Calculated properties

According to TASK, a Ga vacancy near the Al₂O₃/Ga-terminated GaAs(001) interface (interface 1 (Al₂O₃ on the upper cation-terminated (001) face of GaAs), 0.8 Å into GaAs, bonded to 2 As + 2 O) (remark: one site in one model; the same calculation in HSE06 missed its lab check) has a transition level above valence band of GaAs (-1/-2) of 1.11 eV and a transition level above valence band of GaAs (-2/-3) of 1.19 eV.
According to HSE06 hybrid DFT, interstitial H near the HfO₂/GaAs(001) interface, the GaAs being Ga-terminated (2.5 Å into the GaAs from interface 2, the lower cation-terminated (001) face of GaAs against HfO2, bonded to 1 As at charge +1, bonded to 1 Ga at charge -1) (remark: one site in one model; a metastable level; its depth differs with its charge; this method missed its lab check) has a transition level above valence band of GaAs (0/-1) of 0.70 eV, a transition level below conduction band of GaAs (0/-1) of 0.55 eV, a transition level above valence band of amorphous HfO2 (0/-1) of 2.91 eV and a transition level below conduction band of amorphous HfO2 (0/-1) of 2.64 eV.